formula  symmetry  theory  wavelength (dip in reflectance) [nm]  reflectance (dip in reflectance) [%]
CaTiIr  P4/nmm  r2SCAN  550  32
Al1 Co1 Fe2  No. 99  r2SCAN  660  55
As1 C2 Hf4 Sb1  No. 187  r2SCAN  400  36
Ir1 Ni1 Sc1 Zr1  No. 216  r2SCAN  450  36